Calculated properties

r²SCAN predicts that BaLa3O3 (P3m1) (remark: the magnetic order is undecided) has a largest site-resolved magnetic moment of 0.25 μ_B, a net magnetization of 0.04 T, an absolute spin polarisation at the Fermi level of 4 % and an energy advantage of parallel spin alignment over the best alternative arrangement of 1 meV per magnetic atom.